Simulation summary

Compound & Symmetry & System & measured & Functional & Work function [eV] \\
\hline
Ca2HfZrSb2 & P-4m2 & (001) surface plane & - & r²SCAN+rVV10 & 2.4 \\
Pd2ZrAl & R-3m & (01-18) surface & - & r2SCAN meta-GGA & 4.0 \\
IrCuAs4 & P2/m & (110) surface & - & r²SCAN+rVV10 & 5.0 \\
Pt2Mo-type MoNi2 & - & (031) surface plane, non-spin-polarized & - & r2SCAN meta-GGA & 4.8 \\
Ra2Ir & Fm-3m & (331) surface plane & - & r²SCAN+rVV10 & 2.4 \\
CeCoSi & P4/nmm & (001) surface & - & DFT (PBE) & 2.2 \\
Ba2PdAg & Fm-3m & (210) surface plane & - & r2SCAN meta-GGA & 2.1 \\
Nb3S4 & P63/m & (11-20) surface & - & DFT (PBE) & 4.6 \\
LaIr2Sn2 & P4/nmm & (100) surface plane & - & DFT (PBE) & 4.0 \\
Li2PdGa & F-43m & (110) surface plane & - & r²SCAN+rVV10 & 3.8 \\
IrBe & Cmcm & (041) surface plane & - & DFT (PBE) & 4.9 \\
B2 TiZn & Pm-3m & (110) surface plane & - & r²SCAN+rVV10 & 4.5 \\
Ni2B2O & I4/mmm & (112) surface plane, non-spin-polarized & - & DFT (PBE) & 4.7 \\
rocksalt HfN & - & (100) surface plane & HfN (Fm-3m): work function 3.7 eV & r2SCAN meta-GGA & 2.1 \\
cubic Heusler LuPt2In & - & (111) surface plane & - & r2SCAN meta-GGA & 4.5 \\
SrRhGa & I4/mmm & (001) surface plane & - & r²SCAN+rVV10 & 2.6 \\
BaSn2 & P-3m1 & (11-20) surface plane & - & DFT (PBE) & 3.6 \\
TiRhAs & Pnma & (210) surface plane & - & r2SCAN meta-GGA & 4.4 \\
LaIr & Cmcm & (010) surface plane & - & r²SCAN+rVV10 & 2.8 \\
IrB2 & I4/mmm & (101) surface & - & r²SCAN+rVV10 & 5.1 \\
Lu3Ir & Pnma & (011) surface plane & - & r2SCAN meta-GGA & 3.0 \\
LiLu2Os & Fm-3m & (100) surface plane & - & r²SCAN+rVV10 & 3.2 \\
Er3Pt2 & C2/m & (001) surface & - & r2SCAN meta-GGA & 3.4 \\
YAlGe & Cmcm & (130) surface & - & r2SCAN meta-GGA & 4.0 \\